DFT results

Task: estimate the r2SCAN result for monoclinic Fe₅Ir [C2/m].
Answer: mean distance from the Ir site to its 14 nearest neighbours 2.703 Å